[LDA on r²SCAN+rVV10 geometries] a free-standing (011) film of 3 cation layers cut from polar orthorhombic (Pmn21) HfO2, indexed on a 3.4 × 5.1 × 3.8 Å cell, bare, faces named by its polarization as cut (remark: not checked against measurements; the film left that phase as it relaxed, and what it became depends on the search): surface excess energy per unit area relative to the parent crystal, averaged over both sides = 1.259 J/m2, ΔE vs. bulk monoclinic (P21/c) = 670.0 meV per cation, difference in vacuum energy level, positively poled face minus negatively poled face = 0.00 eV
[PBEsol on r²SCAN+rVV10 geometries] a free-standing (111) film of 5 cation layers cut from polar orthorhombic (Pca21) ZrO2, polar axis c, with 4 HF taken up on each face per 46 Å² cell (remark: not checked against measurements; includes the effect of the field from its faces' net charge): slab energy in excess of the bulk crystal and free HF at 0 K, divided by the total area of both surfaces = -0.825 J/m2, total energy referenced to the bulk monoclinic (P21/c) crystal and isolated HF molecules at T = 0 K = -183.3 meV per cation, reaction energy per HF taken up by the bare film (negative if exothermic) = -1.511 eV
[r²SCAN on r²SCAN+rVV10 geometries] unsupported 10-cation-layer (011) slab cleaved from ferroelectric o-Hf₀.₅Zr₀.₅O₂ (Pca21), bare faces, alternately stacked Hf and Zr planes, polar direction parallel to c (remark: not checked against measurements; includes the effect of the field from its faces' net charge; it may have no barrier to the lower form; only metastable): surface excess energy per unit area relative to the parent crystal, averaged over both sides = 1.955 J/m2, ΔE vs. bulk monoclinic (P21/c) = 512.0 meV per cation